Calculated properties

crystal & space group & functional & result \\
\hline
orthorhombic AlLaMgNi & Cmc2$_1$, no. 36 & DFT (r2SCAN) & unscreened free-electron (Drude) plasma energy 2.70 eV; smallest principal Drude plasma energy ħω_p 2.52 eV; lowest plasmon energy 12.84 eV; opaque-surface solar absorptance α$_{sol}$ 42 %; visible light transmittance of a 10 nm film 18 %; width of the hyperbolic frequency range 0.00 eV \\
monoclinic BaCl$_5$Mn & Cc, no. 9 & r2SCAN+U+rVV10 & magnetic moment per atom 0.0 μ_B/atom \\
orthorhombic Au$_3$Pd$_3$Pt$_2$ & Immm, no. 71 & DFT (r2SCAN) & calculated band-gap energy 0.0 eV \\
Sc3CoAg & Fmmm & DFT (r2SCAN) & N(E$_F$) 0.60 per eV per atom \\
rhombohedral GeSbZr$_2$ & R$\bar{3}$m, no. 166 & DFT (r2SCAN) & ε$_1$ at 633 nm 7.9; imaginary part of the dielectric function at 633 nm 22 \\
triclinic Fe$_2$GdMgO$_6$ & P1, no. 1 & hybrid DFT (HSE06) & calculated minimum vertical gap between the valence and conduction bands 1.32 eV \\
tetragonal IrRh$_4$Sn$_3$Sr$_2$ & P$\bar{4}$m2, no. 115 & DFT (r2SCAN) & σ$_{abs}$/V for a small spherical nanoparticle in water at λ = 400–700 nm 20 μm²/μm³; σ$_{abs}$/V for a small spherical nanoparticle in water at λ = 700–1350 nm 5.5 μm²/μm³ \\
monoclinic ordered PuI$_{0.5}$Br$_{1.5}$ & C2/m, no. 12 & r2SCAN+rVV10 & mean Pu Bader volume 23.7 Å^3; mean I Bader volume 43.8 Å^3; mean Br Bader volume 35.6 Å^3 \\
cubic CuNi$_2$Te$_4$ & Fd$\bar{3}$m, no. 227 & DFT (r2SCAN) & 3d-projected electron count per Cu site in the occupied bands 9.7; barycentre of the filled part of the Cu 3d band referenced to the Fermi energy -3.13 eV; 3d-projected electron count per Ni site in the occupied bands 8.8; barycentre of the filled part of the Ni 3d band referenced to the Fermi energy -2.55 eV; 5s-projected electron count per Te site in the occupied bands 1.9; barycentre of the filled part of the Te 5s band referenced to the Fermi energy -11.92 eV \\
rhombohedral FI$_2$La & R3m, no. 160 & r2SCAN+rVV10 shifted to the HSE06 gap & refractive index perpendicular to the c axis at 589 nm 2.14; refractive index for 589 nm light polarised parallel to the c-axis 2.20 \\
hexagonal Al$_3$Er$_3$Ge$_2$Ni & P$\bar{6}$2m, no. 189 & DFT (r2SCAN) & nearest-neighbour bond length d(Ni–Al) 2.59 Å; nearest-neighbour bond length d(Al–Ge) 2.72 Å; nearest-neighbour bond length d(Er–Ni) 2.76 Å \\
monoclinic C$_{18}$H$_{16}$BrNO$_4$ & P2$_1$, no. 4 & r2SCAN+rVV10 & nearest-neighbour bond length d(H–O) 0.98 Å; nearest-neighbour bond length d(C–H) 1.08 Å; nearest-neighbour bond length d(C–O) 1.21 Å; nearest-neighbour bond length d(C–N) 1.36 Å; C–C nearest-neighbor distance 1.38 Å; nearest-neighbour bond length d(C–Br) 1.90 Å \\
C19H15NO3S & P-1 & hybrid DFT (HSE06) & calculated minimum vertical gap between the valence and conduction bands 2.50 eV; bandgap calculated with spin–orbit coupling (SOC) 2.43 eV \\
tetragonal Al$_2$CuNaSe$_4$ & I$\bar{4}$2m, no. 121 & r2SCAN shifted to the HSE06 gap & refractive index perpendicular to the c axis at 589 nm 2.43; refractive index for 589 nm light polarised parallel to the c-axis 2.49 \\
orthorhombic S$_4$Sc$_2$Sr & Cmcm, no. 63 & DFT (r2SCAN) & C11 148 GPa; C12 44.9 GPa; C13 41.4 GPa; C22 117 GPa; C23 57.9 GPa; C33 121 GPa \\
Y2ScN3 & P-3m1 & r2SCAN + SOC & spin-orbit-induced spin splitting in the valence band 0.00 meV; linear spin-splitting coefficient for holes 0.00 eV Å; conduction-band spin splitting 0.00 meV; linear spin-splitting coefficient of the conduction band 0.00 eV Å \\